r2SCAN+rVV10 run on Si-doped wurtzite Al0.75Sc0.25N with Si on 6.25% of cation sites and charge-compensating vacancies on 2.08% of cation sites, (0001) film, equibiaxial strain -2%, one SQS realization, cell contents Al32Sc12Si3N48 finished: average QTAIM atomic charge of Si = 3.15 e
rev-vdW-DF2 run on Mo((CH3)3CN)2(N(CH3)2)2 adsorbed on Mo(321) precovered with 7.8 O per nm², A = 1.67 nm² (remark: the layer rearranges into a higher form than its reference, and a lower one may exist; it may split as it lands) finished: minimum Mo-Mo bond length between adsorbate and surface = 2.50 Å, shortest N–Mo bond length between adsorbate and surface = 2.01 Å, longest intra-adsorbate C-C bond length = 1.54 Å, maximum Mo-N bond length within the adsorbate = 2.25 Å, maximum C-N bond length within the adsorbate = 1.52 Å
harmonic transition-state theory on r2SCAN+rVV10//rev-vdW-DF2 run on the reaction Ir(C2H4)2(Cp)* + O* → Ir(cyclo[CCHCHCHCH])(C2H4)2* + OH* on Ir(211) (remark: the same calculation in rev-vdW-DF2 missed its lab check on barriers; an adsorbate's ring lies on the surface, and has nearly left its metal; the barrier may be too low, as DFT didn't follow the whole path; the barrier may be far too high, as the path may not begin at the reactant's lowest pose) finished: log10 of the forward rate constant in s⁻¹ at 200 °C, per site at unit coverages = -8.7, log10 of the forward rate constant in s⁻¹ at 300 °C, per site at unit coverages = -5.0, log10 of the forward rate constant in s⁻¹ at 400 °C, per site at unit coverages = -2.3, log10 of the backward rate constant in site⁻¹ s⁻¹ at 300 °C and unit coverages = -9.7
HSE06 ΔSCF on r2SCAN+rVV10 geometries run on F/AlN(0001) at θ = 0.75 F per surface Al, surface Al atom (bonded to 3 N and F; 1.8 Å below the adsorbate-free surface's top heavy atom) beside intact adsorbed ZrCl4, adsorbate coverage of 1.00 per nm² (remark: its lab check passed, but had no case like this; the slab has an unscreened polarization field; the slab's own field lowers the top's lines by roughly 0.55 eV against the substrate's; its calibration, in a metal, may not carry over; a bond of the surface opens) finished: binding energy Eb of the aluminum 2p3/2 level with respect to the vacuum level of the surface without adsorbates (calibrated to one measured line) = 80.93 eV